r²SCAN+U predicts that BaSrTiF$_6$ (C2/m, monoclinic) has a formation energy of -3.88 eV/atom.